Computed values

| crystal | symmetry | system | method | median free path (heat carriers) [nm] | median speed (heat carriers) [km/s] | median lifetime (heat carriers) [ps] |
|---|---|---|---|---|---|---|
| LaAuSn | F-43m, #216 | 300 K | r2SCAN meta-GGA | 62 | 1.8 | 21 |